r²SCAN gives cleavage fracture along a (111) sheet of H_i defects in aluminium (space group Fm-3m) (29.04 H per nm² or 2 per primitive cell of the plane, neutral cell, cut between atomic planes 2.30 Å apart) (remark: not checked against measurements; the guests by themselves already part the crystal) a change in rigid work of separation per H atom relative to the pure crystal of -0.05 eV, a maximum traction under rigid separation of 11.1 GPa and a relative change in maximum cleavage stress compared with the pristine crystal of -18.2 %.
B2GP-PLYP-D3(BJ)//ωB97X-D3(BJ) gives the gas-phase ion-pair formation e⁻ + RhCl(OH) → RhCl⁺ + OH⁻ + e⁻ (remark: not checked against measurements) a thermochemical reaction threshold ΔE(0 K) of 10.25 eV.
PBEsol on HSE06 geometries gives the mean line of the regular N atoms inside the Al0.25Ga0.75N in a stack of Si3N4/Al0.25Ga0.75N structure with polar interfaces (remark: one small model of the interface) a σ of the initial-state N 1s core-level shifts over atoms of 0.23 eV.
PBE0-D3(BJ)//ωB97X-D3(BJ) predicts that the gas-phase dissociation AlCp → Al + Cp (remark: not checked against measurements) has a ΔE_diss(0 K) of 3.97 eV.